{"compound": "TaNbWVS8", "space_group": "#25", "method": "rVV10", "volume [Å^3/atom]": 19.3}
{"compound": "Co4Al3Ge", "space_group": "#47", "system": "neutral Ge-on-Al antisite (next to 6 Al and 8 Co), 32-atom cell", "method": "HSEsol", "electronic DOS in a window of about ±0.4 eV centered on the Fermi energy [states/eV per atom]": 0.262, "spin polarisation near the Fermi level [%]": 8.27, "net magnetic moment of the simulation cell (spin only) [μ_B]": 10.86, "highest spin magnetic moment among all atomic sites [μ_B]": 0.910}
{"compound": "(0 1 0)-oriented HfTiMo2N4 surface", "space_group": "#12", "system": "4.3 Å film", "method": "HISS", "remark": "doubtful: it includes the strain energy of another functional's geometry", "surface energy σ [J/m²]": 2.60}
{"compound": "PtPdTeSe3", "space_group": "#7", "method": "MGGAC", "electronic DOS in a window of about ±0.4 eV centered on the Fermi energy [states/eV per atom]": 0.247}
{"compound": "HfSi2", "system": "thin film exposing the (0001) face, about 11 Å thick, with Zr for the outermost Hf", "method": "PBEsol", "workfunction [eV]": 3.47}
{"compound": "(1 0 0)-oriented EuHfS3 surface", "space_group": "#62", "system": "14.1 Å film", "method": "PBEsol", "avg. NN distance rNN [Å]": 2.527, "vertical distance between the film's topmost and bottommost nuclei [Å]": 12.88, "shortest interatomic distance d_min [Å]": 2.361}
{"compound": "(1 0 0)-oriented Pd8InAl2 surface", "space_group": "#12", "system": "6.4 Å film", "method": "HSE12", "calculated VBM–CBM gap [eV]": 0.00}
{"compound": "TiSiGe", "space_group": "#43", "system": "neutral Ge monovacancy, 36-atom cell, from the pure elements", "method": "PBEsol", "formation enthalpy [eV]": 2.50}